[r2SCAN meta-GGA] hexagonal FrZnAs [#187], (112̄0) slab, film thickness 6.4 Å: EA = 2.25 eV
[rVV10] monoclinic Hf₂Zr₂TiSe₁₀ [#8]: formation energy from the elements = -1.24 eV atom⁻¹